DFT results

[B3LYP-D4/C-PCM] second transition state in the aqueous cleavage of the Si-N bond of Si(NHSiH3)3-NH2 (a cluster model of silicon nitride) by water (helped by F⁻), 3 further explicit waters, etchant at 1 mol/L, associative path; at this point: Si-N breaks: Si-N distance (bond to the leaving group) = 2.485 Å, magnitude of the imaginary frequency = 111 cm-1
[a collision-limit estimate on CCSD(T)//PBE0-D3(BJ)] gas-phase reaction Hf(SiH3)Cl3 → HfCl3 + SiH3 (remark: not checked against measurements): log10 of an upper bound on the high-pressure rate constant in s⁻¹ (200 °C) = -10.2, log10 of an upper bound on the high-pressure rate constant in s⁻¹ (300 °C) = -5.3, log10 of an upper bound on the high-pressure rate constant in s⁻¹ (400 °C) = -1.8
[HISS] interstitially incorporated N2 molecule in underdense amorphous InGaZnO4 (density 5.24 g cm⁻³), next to a cavity, relaxed structure at charge 0: N2 molecule bound to Zn through one N at 2.41 Å, other N not metal-bound, E_F at CBM, vs. N2(g) (remark: a learned potential made the glass; not checked against measurements; without dispersion; one site in one model): formation energy (charge 0) = 0.00 eV
[r2SCAN+rVV10] unsupported 4-cation-layer slab model of the brookite TiO2 (010) surface, indexed with a = 9.2 Å, b = 5.4 Å, c = 5.1 Å, no adsorbates (remark: the same calculation in HSE06 missed its lab check; the k-mesh can miss a band edge): ionisation energy (from the bulk band edge, mean of both faces) = 7.37 eV
[transition-state theory with Eckart tunneling on PBE0-D3(BJ)//ωB97X-D3(BJ)] gas-phase abstraction Ru(CH2CHCHCH2)(PhEt) + H → Ru(cyclo[C(CH2CH2)CHCHCHCHCH])(CH2CHCHCH2) + H2, PhEt: ethylbenzene (remark: not checked against measurements): log10 of the rate constant in cm³ molecule⁻¹ s⁻¹ (100 °C, high-pressure limit) = -14.9, log10 of the rate constant in cm³ molecule⁻¹ s⁻¹ (200 °C, high-pressure limit) = -14.1, log10 of the rate constant in cm³ molecule⁻¹ s⁻¹ (300 °C, high-pressure limit) = -13.6, log10 of the rate constant in cm³ molecule⁻¹ s⁻¹ (400 °C, high-pressure limit) = -13.1
[PBE0-D3(BJ)] gaseous Ca(OMe)2: Ca-O distance (centre to ligand) = 2.023 Å, intrinsic atomic orbital charge on the central Ca = 1.91 e, Bader charge on the central Ca = 1.63 e
[DD-RSH-CAM] 4H-SiC (P63mc), Ir on C's site, on the 2a site with 4 Si neighbours at a mean 1.89 Å: distance from the Ir atom to its nearest neighbour, Si (charge +1) = 2.19 Å, displacement of the Ir atom from the lattice site (charge +1) = 0.08 Å, distance from the Ir atom to its nearest neighbour, Si (charge -1) = 2.22 Å, displacement of the Ir atom from the lattice site (charge -1) = 0.55 Å
[RPBE//r2SCAN+rVV10] bare Mo(110) surface, inhibitor layer of benzaldehyde (bound by benzaldehyde → C7H5O* + ½ H2), 1.54 nm² supercell (remark: r2SCAN+rVV10 missed its lab check on layers' densities and losses): reaction energy per added molecule (from 0 to 0.7 per nm²) = -1.67 eV, reaction energy per added molecule (from 0.7 to 1.3 per nm²) = -1.34 eV, reaction energy per added molecule (from 1.3 to 2 per nm²) = -1.11 eV, reaction energy per added molecule (from 2 to 2.6 per nm²) = 0.03 eV
[r2SCAN meta-GGA] amorphous oxide with a metal composition of In:Ga:Zn = 2:2:1, O atom (bonded to 2 Ga and 1 Zn; 3.79 Å from the defect) at interstitial H (charge -1; as H on metal; nearest metals Zn at 1.6 Å, In at 2.0 Å, In at 3.3 Å, Ga at 3.4 Å and In at 3.6 Å) (remark: such values missed their lab check; a learned potential made the glass; usually not the lowest form at this charge; includes a lasting rearrangement of the glass): quadrupole coupling C_Q of ¹⁷O = 5.26 MHz, field-gradient asymmetry η = 0.37
[rev-vdW-DF2] adsorbed CoCl on Co/Si-terminated CoSi2(110) (remark: this method missed its lab check): formation energy (against Co(s), HCl(g) and H2(g)) = -1.77 eV
[HSE06 on r2SCAN+rVV10 geometries] c-HfO2 (111) slab in vacuum (Fm-3m, 4 cation layers), clean slab with symmetry constraints (remark: not checked against measurements; keeps its phase only while its symmetry is held): surface energy (mean of both faces) = 0.98 J/m2, energy relative to the bulk monoclinic (P21/c) phase = 573.3 meV per cation, magnitude of the difference between its faces' vacuum levels = 0.00 eV
[ωB97X-D3(BJ)] transition state of the gas-phase reaction HfCpCl3 + SiF(OSiH3)3 → HfCpCl2F + SiCl(OSiH3)3, singlet path; second reactant: a molecular model of a fluoride; surface modeled: silica (remark: another of the model's groups binds in the highest saddle, which may lie too low): Si-Cl distance (forming bond) = 2.35 Å, Si-Cl Mayer bond order (forming bond) = 0.63
[PBEsol ΔSCF on r2SCAN geometries] monoclinic HfO2(001) film with TaC(001) top and bottom electrodes, O atom (bonded to 2 Hf at 2.03 to 2.04 Å and 1 Ta at 2.14 Å; 2.1 Å into the monoclinic HfO2(001) from the electrode's outer plane) in a stack (remark: atoms' shifts narrowly missed their lab check; one small model of the interface; the shift's zero is unsure by a few tenths of an eV): core-level O 1s binding-energy shift (relative to the mean line 3 to 5.5 Å from the metal in the monoclinic HfO2(001)) = -0.66 eV, initial-state part of the O 1s shift (relative to the mean line 3 to 5.5 Å from the metal in the monoclinic HfO2(001)) = -0.38 eV, final-state (screening) part of the O 1s shift (relative to the mean line 3 to 5.5 Å from the metal in the monoclinic HfO2(001)) = -0.28 eV
[HSE06 hybrid DFT] baddeleyite (ZrO2), substitutional S on the O site, O sublattice position coordinated by 3 Zr atoms, mean separation 2.09 Å, total spin magnetization 1 μB (charge state +3), 0 μB (charge state +2), metastable state of the +2 defect (remark: it has rearranged away from the named sites; one charge is never the lowest (negative U); such barriers missed their lab check, and real ones can be far lower): classical capture barrier from the configuration-coordinate curves (electron capture at charge +3) = 2.17 eV, Marcus capture barrier (electron capture at charge +3) = 2.38 eV
[r2SCAN+rVV10] Hf0.5Zr0.5O2 doped with 12.5% W (cation-site basis) in the polar orthorhombic Pca2_1 phase, with 6.25% cation vacancies (cation-site basis) as charge compensation, zero external stress, random alloy modelled by one Zr14Hf12W4O64 SQS (remark: the polar phase is strongly distorted): effective coordination number of O = 2.8, mean bond length of O = 2.064 Å
[ωB97M(2)//PBE0-D3(BJ)] gas-phase reaction GeMe3(OiPr) → GeMe3(OH) + propene (remark: not checked against measurements): reaction enthalpy at 298 K = 63.6 kJ/mol
[TASK on r2SCAN geometries] InGaZnO4 (space group R3m) with 4% Sn substitution on the In sublattice (4.9×10²⁰ cm⁻³), crystal with separate Ga and Zn layers, neutral dopants in a periodic supercell, undoped r2SCAN lattice parameters, without SOC (remark: the same calculation in HSE06 missed its lab check): Fermi level above the valence band edge = 3.299 eV, rise of the absorption edge = 0.637 eV, optical effective mass of the electrons = 0.373 m_e, unscreened plasma energy = 1.35 eV
[PBEsol on HSE06 geometries] wurtzite AlN, native N interstitial, charge +2, spin 1/2, about C1 symmetry, nucleus: Al with 4 N at 1.82 to 1.99 Å, 2.54 Å from the atom with the most spin (remark: the isotropic part lacks core polarization): isotropic ²⁷Al hyperfine coupling a = 37.7 MHz, axial ²⁷Al hyperfine coupling b (A∥ = a + 2b) = 6.00 MHz
[harmonic transition-state theory on r2SCAN+rVV10//rev-vdW-DF2] Ti(NH)Br3* + H* → Ti(NH)Br2* + HBr* on TiN(100) (N/Ti termination) (remark: the same calculation in rev-vdW-DF2 missed its lab check on barriers; freeing the products takes more than this barrier; a reactant or product has no intact minimum): log10 of the forward rate constant in s⁻¹ (200 °C, per site at unit coverages) = -9.0, log10 of the forward rate constant in s⁻¹ (300 °C, per site at unit coverages) = -5.0, log10 of the forward rate constant in s⁻¹ (400 °C, per site at unit coverages) = -2.2
[PBEsol + Kubo-Greenwood] cubic TiC (Fm-3m), random substitution of carbon by chlorine, C-site fraction 24%, overall site fraction 12.0/100, no phonons, direction-averaged (remark: not checked against measurements): residual resistivity = 132 μΩ cm, residual resistivity per defect concentration = 11 μΩ cm per % of sites
[PBEsol on r2SCAN+rVV10 geometries] Sc_Al + V_N complex at the (10-10)-plane 180° domain wall in wurtzite AlN, zigzag polarity-inversion boundary IDB*, defect charge +1, crystal coordinates (0.333, 0.667, 0) and (0.333, 0.667, -0.5) on the nonpolar parent's axes, one defect per 93 Å² of interface (remark: not checked against measurements; uncorrected for its images' field, which can attract the wall): binding energy to the wall (positive if they attract) = 0.261 eV, size of its energy difference between the two domains = 0.183 eV
[ωB97M-V//PBE0-D3(BJ)] gas-phase reaction Ti(vinyl)(NMe2)3 → TiH(NMe2)3 + C2H2 (remark: not checked against measurements): activation enthalpy at 298 K (one step) = 202.7 kJ/mol, Gibbs energy of activation at 298 K and 1 bar (one step) = 206 kJ/mol, Gibbs energy of activation at 500 K and 1 bar (one step) = 207 kJ/mol, Gibbs energy of activation at 700 K and 1 bar (one step) = 207 kJ/mol
[r2SCAN meta-GGA] amorphous gallium zinc oxide with an atomic Ga:Zn ratio of 1:1, Zn atom (neighbours O at 1.95, 2.00, 2.07 and 2.14 Å; nearest metal Ga at 2.98 Å; 4.01 Å from the defect) at an O vacancy (charge +1; the missing O was bonded to 2 Ga and 1 Zn; nearest metals Ga at 1.5 Å, Ga at 2.0 Å, Zn at 2.1 Å, Ga at 3.3 Å and Ga at 3.4 Å) (remark: not checked against measurements; a learned potential made the glass; the isotropic part lacks core polarization; this form is never the stable one in HSE06): isotropic ⁶⁷Zn hyperfine coupling = 11.4 MHz, principal ⁶⁷Zn hyperfine value (smallest in size) = 10.7 MHz, principal ⁶⁷Zn hyperfine value (middle in size) = 10.9 MHz, principal ⁶⁷Zn hyperfine value (largest in size) = 12.7 MHz
[PBE0-D3(BJ)] gas-phase reaction InMe2Cl + HF → InMeFCl + CH4: magnitude of the transition state's imaginary frequency = 1048 cm-1, F-H distance in the transition state (breaking bond) = 1.155 Å, In-C distance in the transition state (breaking bond) = 2.337 Å, C-H distance in the transition state (forming bond) = 1.429 Å, In-F distance in the transition state (forming bond) = 2.209 Å